Calculated properties

SiN$_{2}$ in Pa$\bar{3}$, (001) facet, 11.1 Å thick
functional: GGA-PBEsol
electron affinity: 2.58 eV

BiSb$_{3}$Se$_{4}$Te$_{2}$ in Cm, isolated sheet, 3-layer
functional: rVV10
remark: doubtful
electron affinity: 5.05 eV